gaseous InMe2(NC4H8), name: dimethyl(pyrrolidino)indium
functional: binary-encounter-Bethe (BEB) theory on Hartree-Fock orbitals with an ωB97M-V threshold
remark: this method missed its lab check
peak total electron-impact ionization cross section: 22.6 Å²

gaseous VCl3(NHtBu), name: (tert-butylamido)trichlorovanadium
functional: binary-encounter-Bethe (BEB) theory on G0W0 levels//ωB97X-D3(BJ)
remark: not checked against measurements
peak total electron-impact ionization cross section: 27.4 Å²
electron energy at the peak of the ionization cross section: 74 eV

gaseous i-C4H10, name: isobutane
functional: binary-encounter-Bethe (BEB) theory on G0W0 levels//ωB97X-D3(BJ)
remark: this method missed its lab check
peak total electron-impact ionization cross section: 12.1 Å²

gaseous As(OEt), name: ethoxoarsenic
functional: binary-encounter-Bethe (BEB) theory on G0W0 levels//ωB97X-D3(BJ)
remark: this method missed its lab check
peak total electron-impact ionization cross section: 11.6 Å²

gaseous GeCl(OH)2, name: chlorodihydroxogermanium
functional: binary-encounter-Bethe (BEB) theory on Hartree-Fock orbitals with an ωB97M-V threshold
remark: this method missed its lab check
peak total electron-impact ionization cross section: 9.19 Å²

gaseous SiCl(OH)3, name: chlorotrihydroxysilane
functional: binary-encounter-Bethe (BEB) theory on Hartree-Fock orbitals with an ωB97M-V threshold
remark: this method missed its lab check
peak total electron-impact ionization cross section: 10.3 Å²

gaseous GaF3(NHMe2), name: (dimethylamine)trifluorogallium
functional: binary-encounter-Bethe (BEB) theory on Hartree-Fock orbitals with an ωB97M-V threshold
remark: this method missed its lab check
peak total electron-impact ionization cross section: 12.1 Å²

gaseous N2H4, name: hydrazine
functional: binary-encounter-Bethe (BEB) theory on G0W0 levels//ωB97X-D3(BJ)
remark: this method missed its lab check
peak total electron-impact ionization cross section: 5.70 Å²